SrZn2F6 (C2/m)
functional: GGA-PBEsol
B_0: 62 GPa

Ag7Cu2 (C2/m)
functional: MS0
D(E) averaged from about 0.4 eV below to about 0.4 eV above E_F: 0.265 states/eV per atom

TiNbMo₆ (P4/mmm), neutral titanium-on-niobium antisite defect (Ti_Nb), 32-atom cell, from the pure elements
functional: r²SCAN
E_f: -0.07 eV

(112̄0)-oriented Ta₂Nb₂CN surface (P3m1), 9.3 Å film
functional: r2SCAN+rVV10
E_surf: 3.50 J m⁻²

Al₄P₂AsSb (P3m1), neutral aluminum vacancy (V_Al) (next to 1 As and 3 Sb), 72-atom cell
functional: M11
largest on-site spin moment: 0.172 μB

ZnC₄H₄O₄ (C2), nitrogen substitutional on carbon (N_C) (3-fold site), 1 in 16
functional: DFT-LDA
total magnetization of the cell: 1 μB
largest on-site spin moment: 0.369 μB

Cr2Rh5 (C2/c), (001) surface, 13.5 Å film
functional: r²SCAN
remark: doubtful
mean nearest-neighbour distance: 2.563 Å
slab thickness between the outermost nuclei: 13.15 Å
shortest nearest-neighbor distance: 2.478 Å

fluorite CeO₂, hafnium substitutional on cerium (Hf_Ce), 1 in 8
functional: SevenNet-0 (machine-learned potential)
ΔE_sub: 0.29 eV